Computed values

[r2SCAN ΔSCF] alpha-quartz SiO₂, C_Si-Liᵢ complex, charge +1, atom: C with 4 O at 1.37 to 1.43 Å, part of the defect (remark: such values missed their lab check): C 1s core-level binding energy shift relative to substitutional C on the Si site in charge state 0 = 1.16 eV, initial-state contribution to the C 1s core-level shift relative to substitutional C on the Si site in charge state 0 = 1.22 eV, core-hole screening contribution to the C 1s binding-energy shift with respect to substitutional C_Si with charge 0 = -0.06 eV
[HSE06 ΔSCF on r2SCAN+rVV10 geometries] bare m-HfO₂(-111) surface, C atom (bonded to 2 H, C and Zn, and to Hf of the surface) of intact adsorbed ZnEt2, adsorbed at an areal density of 0.76/nm² (remark: not checked against measurements): core-level C 1s binding-energy shift (relative to C bonded to 2 H, C and Zn in gaseous ZnEt2) = -0.78 eV